dielectric-dependent range-separated hybrid r2SCAN run on N on Cl's site in free-standing monolayer ZrNCl (β) (remark: such values missed their lab check) finished: (2+/+) charge transition level above the VBM = 0.69 eV, (2+/+) charge transition level below the CBM = 3.19 eV, (+2/+1) transition level referenced to vacuum = -7.28 eV, (+/0) charge transition level above the VBM = 1.96 eV, (+/0) charge transition level below the CBM = 1.92 eV, (+1/0) transition level referenced to vacuum = -6.01 eV
r²SCAN run on alpha-Al2O3 (space group #167), Hf substitutional on Al (Hf(Al)), charge-state-specific ground-state geometry (remark: not checked against measurements) finished: (+/0) charge transition level above the VBM = 5.94 eV, linear pressure coefficient of ε(+1/0) − E_VBM = 6 meV/GPa, d[EC − ε(+1/0)]/dP = 44 meV/GPa
DD-r2SCAN run on alpha-quartz SiO2 (space group P3221), P on O's site, net spin 0 μB at charge +3 and 1 μB at charge +2 (remark: it has rearranged away from the named sites; one charge is never the lowest (negative U); an unsure charge correction) finished: (3+/2+) charge transition level above the VBM = 2.69 eV, (3+/2+) charge transition level below the CBM = 7.89 eV
HSE run on wurtzite GaN (space group P63mc), N on Ga's site, net spin 0 μB at charge +2 and 1 μB at charge +1, in a metastable form at charge +1 finished: (2+/+) charge transition level above the VBM = 1.03 eV, (2+/+) charge transition level below the CBM = 2.19 eV